DFT results

Formula  Functional  Work of separation [J/m²]  Shortest distance across [Å]  Interface dipole [eV]
Cm ScAl3N4(010) [wurtzite (11-20)] on Pna21 ZnGeN2(010)  r²SCAN+rVV10  4.22  1.86  -1.65
F-43m BeTe(110) on Pca21 Bi2MoO6(100)  r²SCAN+rVV10  1.14  1.56  0.545